HSE06@PBE run on SnSi₂ (tin silicide) in I4̄m2, (100) facet, H-terminated 8.3 Å slab finished: calculated min. direct gap = 1.439 eV
HSE03 run on YbMg₂Sb₂ (ytterbium magnesium antimonide) in P3̄m1, (0001) facet, 14.8 Å slab (remark: 4f levels left out) finished: calculated min. direct gap = 2.175 eV
PBE0@PBE run on Zn3SSeTe in P3m1 finished: calculated min. direct gap = 2.050 eV
HSE06@PBE run on HgS (mercuric sulfide), (110) slab, ≈10-Å-thick layer finished: calculated min. direct gap = 1.293 eV
HSE06@PBE run on ZnSiN₂ (zinc silicon nitride) in R3̄m, (112̄0) facet, 8.5 Å slab finished: calculated min. direct gap = 2.476 eV
PBEsol+D3 run on LiI in Fm-3m, (110) surface, 8.5 Å film finished: calculated min. direct gap = 3.799 eV; vs experiment: bulk LiI (rock salt, Fm-3m): band gap 6.1 eV (mostly low-temperature values)
r²SCAN run on Al₃PAsSb in Cm, (010) facet, 4.1 Å slab finished: calculated min. direct gap = 2.252 eV
HSE06@PBE run on MgCd₂ZnS₄ (magnesium cadmium zinc sulfide) in P3m1, (112̄0) facet, 4.0 Å slab finished: calculated min. direct gap = 3.822 eV
GLLB-SC run on zinc-blende indium(III) phosphide finished: calculated min. direct gap = 1.213 eV; vs experiment: band gap 1.35 eV (sphalerite, at Γ)
LDA (VWN) run on Bi₂Te₃ (bismuth(III) telluride) in R3̄m, nanosheet, thickness of 3 layers finished: calculated min. direct gap = 0.418 eV; vs experiment: bulk Bi2Te3 (R-3m): smallest direct gap 0.18 eV
PW91 run on In₂AlN₃ (indium aluminum nitride) in Cmc2₁, (100) facet, 10.2 Å slab finished: calculated min. direct gap = 0.980 eV
r²SCAN run on ScInN2 in C2/m, (010) surface, 8.1 Å film finished: calculated min. direct gap = 0.190 eV
HSE06 run on HfTiO₄ (hafnium titanate) in I4̄m2 finished: calculated min. direct gap = 4.103 eV
HSE06@PBE run on SiGe in Imm2 finished: calculated min. direct gap = 1.010 eV
revPBE+D3 run on In₂GaAsSb₂ in Imm2, (100) facet, 8.9 Å slab finished: calculated min. direct gap = 0.867 eV
LDA run on Sn₂ZnO₃ (tin zinc oxide) in C2/m finished: calculated min. direct gap = 1.642 eV